Within PBEsol, Ti3NiPd2Ge3 [Amm2, #38] is found to have a density of states within about 0.4 eV of the Fermi level of 0.660 states/eV per atom, a shear modulus (Hill average) of 76.09 GPa, a Young's modulus (Hill average) of 198.7 GPa, a highest zone-centre vibration of the computed cell of 286.5 cm⁻¹, an energy of mixing from TiPdGe and TiNiGe in the P-62m structure of 2.221 meV/atom and a Poisson's ratio (Hill average) of 0.306.